GFN1-xTB (tight binding) run on MoW2NbS8 in Pmm2 finished: average DOS within approximately ±0.4 eV of the Fermi level = 0.392 states/eV per atom
HSE06 hybrid DFT run on AuFe2Hf5 in I4/mcm, Nb_Hf (14-fold site), 1 in 20 finished: average DOS within approximately ±0.4 eV of the Fermi level = 0.598 states/eV per atom
optPBE-vdW run on La2RhPt3Si4 in C222 finished: average DOS within approximately ±0.4 eV of the Fermi level = 0.523 states/eV per atom
GGA-PBEsol run on Ni2ScP2 in P-3m1, neutral V_Ni, 30-atom cell finished: average DOS within approximately ±0.4 eV of the Fermi level = 0.712 states/eV per atom
rev-vdW-DF2 run on CdPt10SbSi2 in I4/mmm finished: average DOS within approximately ±0.4 eV of the Fermi level = 0.324 states/eV per atom
r2SCAN meta-GGA run on Pd12Ag3Ge in P4/mmm, neutral Ge-on-Pd antisite (site 2 of 5), 32-atom cell finished: average DOS within approximately ±0.4 eV of the Fermi level = 0.725 states/eV per atom
HSE06 hybrid DFT run on FeMg6O8 in Fm-3m, N_O (5-fold site), 1 in 16 finished: average DOS within approximately ±0.4 eV of the Fermi level = 0.000 states/eV per atom, net μ_spin per cell = 5 Bohr magnetons, maximum local spin moment = 2.518 Bohr magnetons
SOGGA run on Hf3Si2 in P4/mbm finished: average DOS within approximately ±0.4 eV of the Fermi level = 0.645 states/eV per atom
r²SCAN+rVV10 run on AlNi2Ti in P63/mmc, neutral Ti_Ni, 32-atom cell finished: average DOS within approximately ±0.4 eV of the Fermi level = 0.633 states/eV per atom
rVV10 run on ZrMo3S7Cl in P1, far pair finished: average DOS within approximately ±0.4 eV of the Fermi level = 0.413 states/eV per atom, pair interaction energy E_int (negative values indicate attraction) = 1.530 eV
rMS-RPBEl run on Rh4WMg3 in I4/mmm, neutral Rh_W, 32-atom cell finished: average DOS within approximately ±0.4 eV of the Fermi level = 0.422 states/eV per atom
r²SCAN+SOC run on PtCaGe in P31m, neutral Ca_Pt (next to 6 Ca and 3 Ge), 27-atom cell finished: average DOS within approximately ±0.4 eV of the Fermi level = 0.395 states/eV per atom
DFT-LDA run on HfZr2Ga2 in P4/mbm finished: average DOS within approximately ±0.4 eV of the Fermi level = 1.038 states/eV per atom
GGA-PBEsol run on AlCu3Pt4 in C2/m, Au_Pt, 1 in 16 finished: average DOS within approximately ±0.4 eV of the Fermi level = 0.419 states/eV per atom
HSE06 hybrid DFT run on Sr2PdGa10 in I4/mmm, Na substituting for Sr, 1 in 4 finished: average DOS within approximately ±0.4 eV of the Fermi level = 0.239 states/eV per atom
GGA-PBEsol run on Sr2Fe3O3Se2 in Pbam, As substituting for Se, 1 in 8 finished: average DOS within approximately ±0.4 eV of the Fermi level = 0.584 states/eV per atom, electron spin polarization in an energy window around EF = -41.02 %, net μ_spin per cell = 42.25 Bohr magnetons, maximum local spin moment = 3.108 Bohr magnetons
r²SCAN+rVV10+SOC run on Pd4Sr2PSb3 in P-4m2, Te_P, 1 in 4 finished: average DOS within approximately ±0.4 eV of the Fermi level = 0.455 states/eV per atom
r2SCAN meta-GGA run on PdFe4Hf in F-43m, neutral Hf_Fe, 24-atom cell finished: average DOS within approximately ±0.4 eV of the Fermi level = 0.710 states/eV per atom, electron spin polarization in an energy window around EF = -44.76 %, net μ_spin per cell = 33.82 Bohr magnetons, maximum local spin moment = 2.638 Bohr magnetons
SOGGA11 run on Sn8GaTlZn6Ba4 in I-42m finished: average DOS within approximately ±0.4 eV of the Fermi level = 0.296 states/eV per atom, formation energy referenced to the P-4m2 phases of Ba2Zn3GaSn4 and Ba2Zn3TlSn4 = -1.398 meV/atom
r²SCAN+rVV10 run on delafossite CoPtO2, Cd_Co, 1 in 7 (remark: doubtful) finished: average DOS within approximately ±0.4 eV of the Fermi level = 0.365 states/eV per atom
BLYP run on TiNb2Ge6 in C222, neutral Ge vacancy (next to 5 Ge, 2 Nb and 3 Ti), 36-atom cell finished: average DOS within approximately ±0.4 eV of the Fermi level = 0.415 states/eV per atom
r²SCAN+rVV10 run on TiPd3 in I4/mmm finished: average DOS within approximately ±0.4 eV of the Fermi level = 0.568 states/eV per atom
HISS run on ReMo3WS10 in Cm finished: average DOS within approximately ±0.4 eV of the Fermi level = 0.140 states/eV per atom
GGA-PBEsol run on NbNaRb2OF5 in I4mm, S_F (4-fold site), 1 in 20 (remark: doubtful: the average over energy may be far from the value at the Fermi level itself, and can even change the other way) finished: average DOS within approximately ±0.4 eV of the Fermi level = 0.283 states/eV per atom